Calculations on gaseous YPhCl2 (name: dichloro(phenyl)yttrium) with ωB97M-V//ωB97X-D3(BJ) yield a C 2p weight in the hole orbital created by vertical ionization of 68 %, a C 2s weight in the hole orbital created by vertical ionization of 9 %, an Y 4d weight in the hole orbital created by vertical ionization of 9 %, a H 1s weight in the hole orbital created by vertical ionization of 4 %, a proportion of the orbital losing an electron on vertical ionization that is not described by the free atoms' occupied shells of 4 % and an RMS radius of the orbital vacated by vertical ionization of 1.6 angstrom.